DFT results

At the BLYP level, orthorhombic MnSbTi (Pnma) (remark: doubtful) shows a net magnetic moment μ of 0.68 Bohr magnetons per atom.
At the DFT (PBEsol) level, the (11-20) face of rhombohedral HgMnTe2 (R-3m) (7.6 Å film) shows a net magnetic moment μ of 0.76 Bohr magnetons per atom.
According to PBEsol+SOC, tetragonal Ir2Si2U (P4/nmm) (remark: not the ground state; doubtful) has a net magnetic moment μ of 0.15 Bohr magnetons per atom.
According to rVV10, monoclinic MnS6Ti2 (C2/m) has a net magnetic moment μ of 0.33 Bohr magnetons per atom.
According to r2SCAN meta-GGA, the (11-20) face of hexagonal Co2InNi2Sb (P-6m2) (4.2 Å film) (remark: not the ground state) has a net magnetic moment μ of 0.84 Bohr magnetons per atom.
At the DFT (PBEsol) level, the (101) face of tetragonal Au4ScV (P4/mmm) (12.8 Å film) shows a net magnetic moment μ of 0.35 Bohr magnetons per atom.
At the r2SCAN meta-GGA level, the (110) face of tetragonal Co4Ga3Zn (P4/mmm) (6.0 Å film) shows a net magnetic moment μ of 0.53 Bohr magnetons per atom.
At the DFT (PBEsol) level, tetragonal Fe4Pt5V (P4/mmm) shows a net magnetic moment μ of 1.24 Bohr magnetons per atom.
At the r2SCAN meta-GGA level, the (100) face of monoclinic Mn3NaO6 (C2/m) (9.4 Å film) shows a net magnetic moment μ of 0.97 Bohr magnetons per atom.
At the r2SCAN meta-GGA level, the (100) face of tetragonal AsGdOZn (P4/nmm) (5.9 Å film) shows a net magnetic moment μ of 1.75 Bohr magnetons per atom.
At the HSE06 hybrid DFT level, the (110) face of tetragonal Al3FeRh2 (P4/mmm) (6.2 Å film) shows a net magnetic moment μ of 0.34 Bohr magnetons per atom.
According to r2SCAN meta-GGA, the (010) face of orthorhombic CoCu4Pt2 (Immm) (9.0 Å film) has a net magnetic moment μ of 0.32 Bohr magnetons per atom.